First-principles data

According to DFT-PBE, trigonal MgS6Zn5 [P31m, No. 157] (remark: doubtful: it includes the strain energy of another functional's geometry) has an energy of mixing from ZnS and MgS in the P63mc structure of 3.828 meV/atom.